When an unsupported 6-cation-layer Hf0.5Zr0.5O2 (101) slab cleaved from the tetragonal P42/nmc phase (indexed on a 3.6 × 3.6 × 5.2 Å cell, Hf and Zr in alternate planes, with 2 H2O taken up on each face, doped with 2 Gd for Hf and 1 O vacancy per 45 Å² cell, dopants in the second cation layer at the face with the higher vacuum level before doping) is calculated with r²SCAN on r²SCAN+rVV10 geometries (remark: not checked against measurements; includes a lasting rearrangement of the host; includes a move of the O vacancy to the surface; sensitive to the arrangement of H), the change in vacuum level difference upon doping (initially higher-E_vac face minus initially lower-E_vac face) is -1.75 eV.
We ran r²SCAN+rVV10 on a (0001)-cut slab of B4 (wurtzite, P63mc) ZnO with 7 cationic layers and vacuum on both sides (p(2×2), +P face capped with 2 OH⁻ and −P face with 2 H⁺, 1 Mg on Zn sites per 36 Å², dopants in the top cation layer of the +P face) (remark: not checked against measurements; sensitive to the arrangement of H) and found that its change in the vacuum level difference across the slab relative to the undoped slab (positively polarised face minus negatively polarised face) is -0.12 eV.
We ran r²SCAN+rVV10 on a (0001)-cut slab of B4 (wurtzite, P63mc) ZnO with 7 cationic layers and vacuum on both sides (2×2 cell, with 2 × (OH⁻ added on the positive face and H⁺ added on the negative face), doped with 1 Ga for Zn and 1 N for O per 36 Å² cell, dopants in the outermost cation layer at the polarization's positive face) (remark: not checked against measurements; sensitive to the arrangement of H) and found that its change in the vacuum level difference across the slab relative to the undoped slab (positively polarised face minus negatively polarised face) is 1.07 eV.
We ran LDA on r²SCAN+rVV10 geometries on an isolated slab with 6 metal-atom layers built from bulk P21/c ZrO2 in the (-111) orientation (each face with 2 H2O taken up, 1 Sr-for-Zr substitution plus 1 O vacancy per 44 Å² cell, subsurface dopants in the second cation layer) (remark: not checked against measurements; sensitive to the arrangement of H) and found that its doping-induced shift of the dopant-side vacuum level relative to the far-side vacuum level is -0.56 eV.
When an unsupported 6-cation-layer (111) slab cleaved from ferroelectric o-HfO2 (Pca21) (P ∥ c, 1 × (OH⁻ at +P, H⁺ at −P), 2 Gd_Hf + 1 V_O per 45 Å² cell, dopants in the +P surface cation layer) is calculated with LDA on r²SCAN+rVV10 geometries (remark: not checked against measurements; includes a lasting rearrangement of the host; sensitive to the arrangement of H), the change in the vacuum level difference across the slab relative to the undoped slab (positively polarised face minus negatively polarised face) is -0.92 eV.
We ran LDA on r²SCAN+rVV10 geometries on an unsupported 6-cation-layer (111) slab cleaved from ferroelectric o-HfO2 (Pca21) (polar axis c, with 1 × (OH⁻ added on the positive face and H⁺ added on the negative face), doped with 2 N for O and 1 O vacancy per 45 Å² cell, dopants in the middle layers) (remark: not checked against measurements; the doped film is only metastable; sensitive to the arrangement of H; its sign can depend on which middle layer the dopants took) and found that its change in the vacuum level difference across the slab relative to the undoped slab (positively polarised face minus negatively polarised face) is 0.11 eV.
We ran PBEsol on r²SCAN+rVV10 geometries on an unsupported 6-cation-layer (001) slab cleaved from ferroelectric o-Hf0.5Zr0.5O2 (Pca21) (c as polar axis, alternating Hf and Zr planes, 1×2 cell, positive face terminated by 2 OH⁻ and negative face by 2 H⁺, 2 Sm for Hf with 1 O vacancy per cell of 53 Å², dopants in the outermost cation layer on the positive side) (remark: not checked against measurements; includes a lasting rearrangement of the host; sensitive to the arrangement of H) and found that its change in the vacuum level difference across the slab relative to the undoped slab (positively polarised face minus negatively polarised face) is -0.28 eV.
We ran r²SCAN+rVV10 on an unsupported 6-cation-layer (111) slab cleaved from ferroelectric o-HfO2 (Pca21) (1×2 slab, polar direction c, coverage of 2 OH⁻ (positive face) and 2 H⁺ (negative face) per 90 Å² cell, 1 substitutional Si per cell on the Hf sublattice in the positive face's first cation plane) (remark: not checked against measurements; sensitive to the arrangement of H) and found that its change in the vacuum level difference across the slab relative to the undoped slab (positively polarised face minus negatively polarised face) is 0.20 eV.